DFT results

When Sc3Ni2Ga9 [Immm, #71] is calculated with r²SCAN, the K_0 is 98 GPa.
We ran r²SCAN on TaRu3 [I4/mmm, #139] and found that its hyperbolic bandwidth is 0.00 eV and its mean ε2 over 800–2500 nm (interband only, no Drude term) is 64.